Simulation summary

Calculations on W2SSe3 [C2/m] (+3% shear strain between [010] and [100]) with rev-vdW-DF2 (remark: doubtful) yield an electron band mass of 0.50 m_e.